{"compound": "Zr2Sn2S3Se5", "space_group": "P3m1", "system": "Te substituting for Se (site 2 of 5), 1 in 20", "method": "SCAN", "remark": "doubtful: it includes the strain energy of another functional's geometry", "substitution energy [eV]": 0.93}
{"compound": "ZrRu3C (zirconium ruthenium carbide)", "space_group": "Pm-3m", "system": "Na substituting for Zr (NaZr), 1/8 substitution", "method": "PET-OMat-S (machine-learned potential)", "substitution energy [eV]": 3.33}
{"compound": "CdZn3Te4", "space_group": "R3m", "system": "In substituting for Cd, 1 in 4", "method": "r²SCAN+SOC", "remark": "doubtful: it includes the strain energy of another functional's geometry", "substitution energy [eV]": 1.16}
{"compound": "Zr-Co-Ag compound Zr4CoAg", "space_group": "P4/mcc", "system": "Hf substituting for Zr (HfZr), 1/16 substitution", "method": "SOGGA11", "substitution energy [eV]": -0.05}